Calculated properties

| Compound | Symmetry | System | Theory | Cell volume per atom [Å3/atom] |
|---|---|---|---|---|
| ordered Ta0.5Nb0.5Co3 | P-6m2, No. 187 | -0.75% uniaxial strain along [11-20] | DFT-PBE | 12 |